{"formula": "AgNiF₄", "sg": "Cmmm", "xc": "hybrid DFT (HSE06)", "calculated VBM–CBM gap [eV]": 0.94}